Task: estimate the DFT-r2SCAN result for monoclinic barium strontium magnesium antimonide (BaSrMg4Sb4) (C2/m) (remark: doubtful: it includes the strain energy of another functional's geometry).
Answer: energy of mixing from BaMg2Sb2 and SrMg2Sb2 in the P-3m1 structure 4.351 meV/atom